Simulation summary

According to r2SCAN+rVV10, the reaction AsH3(g) → AsH2* + H* (dissociative adsorption) at the two atoms of one dimer (bare Ge and bare Ge) on clean germanium (001) 2×1 surface under an equibiaxial in-plane strain of −3.0% (2.41 nm² cell) has a As-Ge distance at the transition state (a bond that the reaction forms) of 2.47 Å, a H-Ge distance at the transition state (a bond that the reaction forms) of 2.00 Å, a As-H distance at the transition state (a bond that the reaction breaks) of 1.71 Å and a lower bound on the transition state's imaginary frequency of 855 cm-1.